Computed values

Task: estimate the PET-OMAD-S (machine-learned potential) result for rhombohedral GaO$_3$Sc (R3c) (-0.8% uniaxial strain along [11-20]).
Answer: energy relative to the unstrained cell 0.424 meV/atom and uniaxial stress, positive in tension -1.604 GPa